Computed values

AlInN2 (Cm), +1.5% (001) biaxial strain, out-of-plane dimension fixed by vdW-DF2 → electron effective mass 0.18 m_e